| crystal | symmetry | theory | calculated smallest direct gap [eV] |
|---|---|---|---|
| ordered W0.5Mo0.5Te2 | P-6m2, hexagonal | rev-vdW-DF2 | 0.923 |